La2HFCl4 [No. 12] / r2SCAN+D3(BJ) / energy of mixing from LaHCl2 and LaFCl2 in the P63/mmc structure 2.691 meV/atom